DFT results

We ran rev-vdW-DF2 on the band of the O-H stretch of hydrogen-bonded OH bonded to Si (the 2nd highest in wavenumber of 3 such; one mode per cell) at the reacting site after the step O-H* + SiMe3(OEt) → O-SiMe2(OEt)* + CH4 on amorphous SiO$_{2}$ slab bearing 4.1 OH per square nanometer of surface (lateral cell size 1.5 nm²) (remark: not checked against measurements; one small patch, and a learned potential made the glass; the product may have lower forms) and found that its IR intensity per cell from the dynamic dipole normal to the surface is 0.6 km/mol.